Ag$_{2}$SiSe$_{3}$ (P2$_{1}$/c) was studied in r2SCAN+D4, where its calculated largest energy gap near the Fermi level equals 1.174 eV and its calculated highest occupied to lowest unoccupied eigenvalue gap equals 1.174 eV.
Within DFT-r2SCAN, Cd substituting for Hg (site 2 of 2) in MgHg2ZnS4 (P3m1) (25% Cd) is found to have a calculated largest energy gap near the Fermi level of 0.903 eV and a calculated highest occupied to lowest unoccupied eigenvalue gap of 0.903 eV.
Within revTPSS, $\mathrm{S_{Te}}$ (site 1 of 3) in a sheet of MoWSeTe$_{3}$ (sublattice concentration 1/18) is found to have a calculated largest energy gap near the Fermi level of 1.133 eV and a calculated highest occupied to lowest unoccupied eigenvalue gap of 1.133 eV.
Within HSEsol, $\mathrm{Ti_{Mg}}$ in chalcopyrite magnesium germanium diarsenide (sublattice concentration 1/8) is found to have a calculated largest energy gap near the Fermi level of 1.090 eV, a calculated highest occupied to lowest unoccupied eigenvalue gap of 1.090 eV, a net magnetic moment of the simulation cell (spin only) of 2 μB and a max. atomic spin moment m$_{s}$ of 1.476 μB.